Simulation summary

Crystal & Functional & Remark & Result \\
\hline
gas-phase reaction Si(OH)(OtBu)3 → Si(OH)2(OtBu)2 + Me2C=CH2 & ωB97M(2)//PBE0-D3(BJ) & not checked against measurements & enthalpy of reaction at 298 K 66.2 kJ/mol \\
the gas-phase oxidative addition Ir(C2H4)Cp + H2 → IrH2(C2H4)Cp & PBE0-D3(BJ)//ωB97X-D3(BJ) & the same calculation in ωB97M-V missed its lab check on transition metals' reaction enthalpies & ΔH$_{rxn}$ at 298 K -184.0 kJ/mol \\
insertion channel of the gas-phase SiF$_2$ + ScCl$_3$ reaction leading to Sc(SiClF$_2$)Cl$_2$ & PW6B95-D3(BJ)//ωB97X-D3(BJ) & the same calculation in ωB97M-V missed its lab check on transition metals' reaction enthalpies; the bond is only partly broken in the product & ΔH$_{rxn}$ at 298 K -75.1 kJ/mol \\
gas-phase reaction Nb(CH3O)5 → Nb(CH3O)3(HCHO) + CH3OH & ωB97M-V//PBE0-D3(BJ) & not checked against measurements & enthalpy of reaction at 298 K 155.7 kJ/mol \\